{"formula": "Sr3Ti2O7 (001) deposited on Zn2SnO4 (001) [spinel (100)]", "xc": "r2SCAN+rVV10 with HSE06 band edges", "valence band offset E_v(Sr3Ti2O7) − E_v(Zn2SnO4) [eV]": 0.10, "conduction band offset E_c(Sr3Ti2O7) − E_c(Zn2SnO4) [eV]": 0.74}
{"formula": "MgSiN2 (100) deposited on Cu2CdGeS4 (110)", "xc": "r2SCAN+rVV10 with HSE06 band edges", "valence band offset E_v(MgSiN2) − E_v(Cu2CdGeS4) [eV]": -1.51, "conduction band offset E_c(MgSiN2) − E_c(Cu2CdGeS4) [eV]": 2.38}
{"formula": "AlInP2 (001) [zincblende (100)] deposited on ZnSiAs2 (100), coincidence cell 4", "xc": "DFT-HSE06", "remark": "not checked against measurements", "valence band offset E_v(AlInP2) − E_v(ZnSiAs2) [eV]": -0.51, "conduction band offset E_c(AlInP2) − E_c(ZnSiAs2) [eV]": -0.02}
{"formula": "Fm-3m BaF2(111) on R-3m GeSb2Te4(0001)", "xc": "r2SCAN+rVV10 with HSE06 band edges", "valence band offset E_v(BaF2) − E_v(GeSb2Te4) [eV]": -4.41}
{"formula": "cubic CdSe (100) deposited on cubic CuI (100), coincidence cell 2", "xc": "r2SCAN+rVV10 with HSE06 band edges", "remark": "not checked against measurements", "valence band offset E_v(CdSe) − E_v(CuI) [eV]": -1.02, "conduction band offset E_c(CdSe) − E_c(CuI) [eV]": -2.19}
{"formula": "SrMg2As2 (10-11) deposited on Ag2ZnSnS4 (103)", "xc": "r2SCAN+rVV10 with HSE06 band edges", "valence band offset E_v(SrMg2As2) − E_v(Ag2ZnSnS4) [eV]": 0.64, "conduction band offset E_c(SrMg2As2) − E_c(Ag2ZnSnS4) [eV]": 1.17}
{"formula": "CaZnF4 (112) deposited on TeO2 (110)", "xc": "r2SCAN+rVV10 with HSE06 band edges", "valence band offset E_v(CaZnF4) − E_v(TeO2) [eV]": -2.77, "conduction band offset E_c(CaZnF4) − E_c(TeO2) [eV]": 0.93}
{"formula": "F-43m InSb(110) on P-4m2 InGaSb2(100) [zincblende (110)], fit 3", "xc": "DFT-HSE06", "remark": "this method missed its lab check", "valence band offset E_v(InSb) − E_v(InGaSb2) [eV]": -0.05, "conduction band offset E_c(InSb) − E_c(InGaSb2) [eV]": -0.08}
{"formula": "Ca2V2O7 (101) deposited on LuTaO4 (010)", "xc": "r2SCAN+rVV10 with HSE06 band edges", "valence band offset E_v(Ca2V2O7) − E_v(LuTaO4) [eV]": -0.17, "conduction band offset E_c(Ca2V2O7) − E_c(LuTaO4) [eV]": -1.36}
{"formula": "MgSe (100) deposited on Sc2O3 (110)", "xc": "r2SCAN+rVV10 with HSE06 band edges", "valence band offset E_v(MgSe) − E_v(Sc2O3) [eV]": 2.38, "conduction band offset E_c(MgSe) − E_c(Sc2O3) [eV]": -0.76}
{"formula": "R-3m B6P(01-12) on Imma MgB7(001)", "xc": "r2SCAN+rVV10 with HSE06 band edges", "valence band offset E_v(B6P) − E_v(MgB7) [eV]": -1.04, "conduction band offset E_c(B6P) − E_c(MgB7) [eV]": 0.01}
{"formula": "P-4m2 CdZnTe2(001) [zincblende (100)] on F-43m CdSe(100), fit 3", "xc": "r2SCAN+rVV10 with dielectric-dependent hybrid r2SCAN band edges", "remark": "not checked against measurements", "valence band offset E_v(CdZnTe2) − E_v(CdSe) [eV]": 0.82, "conduction band offset E_c(CdZnTe2) − E_c(CdSe) [eV]": 0.87}